Calculated properties

EV93 run on MgRhF6 (space group R-3), Sb substituting for Rh, 1 in 4 finished: net spin magnetisation per cell = 2.001 μB, highest spin magnetic moment among all atomic sites = 0.473 μB
PBEsol run on Zr₂Si (space group I4/mcm), cobalt at the silicon position (CoSi), substituted fraction x = 1/8 finished: ΔE_sub = 2.24 eV
rev-vdW-DF2 run on Ta₂WS₆ (space group C2/m) finished: D(E) averaged from about 0.4 eV below to about 0.4 eV above EF = 0.329 states/eV per atom
r²SCAN run on CuAl₄ (space group R3̄m) finished: cell volume per atom = 14.9 Å³/atom
PBEsol run on Sc₅S₂ (space group C2/c), (001) facet, 12.4 Å thick film finished: surface formation energy = 1.36 J m-2
r²SCAN run on stannite-type Cu₂CdGeTe₄, molybdenum at the cadmium position (MoCd), substituted fraction x = 1/5 (remark: doubtful) finished: ΔE_sub = 2.39 eV
GAM run on YCrO₄ (space group I4₁/amd) finished: D(E) averaged from about 0.4 eV below to about 0.4 eV above EF = 0.408 states/eV per atom, DOS spin polarization near EF = 99.21 %, highest spin magnetic moment among all atomic sites = 1.069 μB
HSE06 run on CaSn2Se3 (space group C2/m) finished: calculated smallest valence-to-conduction band gap at the same k-point = 1.030 eV, directional harmonic mean hole mass ⟨1/mh*⟩⁻¹ = 0.148 m_e